Computed values

r²SCAN run on Y4NiPd3As4 (Pm) (remark: doubtful: the cell and its end members may not have kept one structure) finished: E_mix (ref. YPdAs and YNiAs, both Pnma) = 29.14 meV per atom